compound & symmetry & system & theory & mean density of states in a window of roughly ±0.4 eV centred on E$_F$ [states/eV per atom] \\
\hline
LaNiGa & P6$_3$/mmc, #194 & - & WC & 0.949 \\
IrGe$_4$ & P3$_1$21, #152 & Pt$_{\mathrm{Ge}}$ defect (site 2 of 3), 1 in 24 & DFT (PBEsol) & 0.300 \\